| Crystal | Space group | Functional | Cell volume per atom [Å³ per atom] |
|---|---|---|---|
| BaSnO₂ | Pmmn | r2SCAN | 24.4 |
| MgTaRh₂ | I4/mmm | r2SCAN | 15.2 |